{"compound": "SnMg2GeO6", "space_group": "R3, rhombohedral", "method": "HSE06@PBE", "computed energy gap [eV]": 4.2}
{"compound": "ordered AlAs0.5Sb0.5", "space_group": "P-4m2, tetragonal", "method": "HSE06", "computed energy gap [eV]": 1.4}
{"compound": "ZrCl4", "space_group": "P2/c, monoclinic", "method": "HSE06", "computed energy gap [eV]": 4.9}
{"compound": "TaAlYKO6", "space_group": "P4mm, tetragonal", "method": "PBE", "computed energy gap [eV]": 1.8}
{"compound": "PbSnGeSi3N8", "space_group": "Pm, monoclinic", "system": "(001) in-plane biaxial strain of +2%", "method": "PBE", "computed energy gap [eV]": 1.1}
{"compound": "VCoSi", "space_group": "F-43m", "method": "WC", "computed energy gap [eV]": 0.5}
{"compound": "InPS2Te2", "space_group": "C2, monoclinic", "system": "(001) in-plane biaxial strain of -2%", "method": "HSE06@PBE", "computed energy gap [eV]": 0.9}
{"compound": "Cd2PbSeTe2", "space_group": "Imm2, orthorhombic", "method": "GLLB-SC", "computed energy gap [eV]": 1.9}
{"compound": "Pd3Co2Si10", "space_group": "I4/mmm, tetragonal", "method": "AM05", "computed energy gap [eV]": 0.0}
{"compound": "BN", "system": "sheet", "method": "HSE06@PBE", "computed energy gap [eV]": 5.6}
{"compound": "Ta2Mg4S9", "space_group": "P-3c1, trigonal", "method": "HSE06@PBE", "computed energy gap [eV]": 2.1}
{"compound": "InGaP2", "space_group": "R3m", "system": "on the lattice of InGaAs2", "method": "HSEsol", "computed energy gap [eV]": 0.8, "measured": "unstrained Ga0.5In0.5P (CuPt-ordered, R3m): band gap = 1.85 eV (298 K, ordered alloy, smallest gap observed)"}
{"compound": "AlGa5N6", "space_group": "P3m1, trigonal", "system": "+1% uniaxial strain parallel to [11-20]", "method": "PBE0@PBE", "computed energy gap [eV]": 4.1}
{"compound": "MoMnP2", "space_group": "P-3m1", "method": "SCAN", "computed energy gap [eV]": 0.0}
{"compound": "ordered Hf0.75Ti0.25B", "space_group": "Cmmm, orthorhombic", "method": "r²SCAN", "computed energy gap [eV]": 0.0}
{"compound": "orthorhombic RuZrP", "system": "-1% uniaxial strain parallel to [001]", "method": "PBEsol", "computed energy gap [eV]": 0.0, "measured": "unstrained RuZrP (C37, Pnma): band gap = 0 eV (a metal, no gap)"}